{"formula": "Li2SrSnO4", "sg": "I-42m, no. 121", "xc": "HSE06 hybrid DFT", "computed electronic band gap [eV]": 4.52}